Crystal; Symmetry; System; Functional; Theoretical max. energy gap near E_F [eV]; Theoretical gap between the highest occupied and lowest unoccupied levels [eV]
RaB2SnO6; R-3; Zr substituting for Sn, 1 in 7; r2SCAN+rVV10+SOC; 4.385; 4.385